Computed values

Formula	Symmetry	Case	Method	Remark	Result
hexagonal TaW3S8	P-6m2	in the unit cell of TaW3Se8	N12	doubtful	average DOS within approximately ±0.4 eV of the Fermi level 0.198 states/eV per atom
rhombohedral Hf2Pb2C	R-3m	-	GGA-PBEsol	-	compression modulus 67 GPa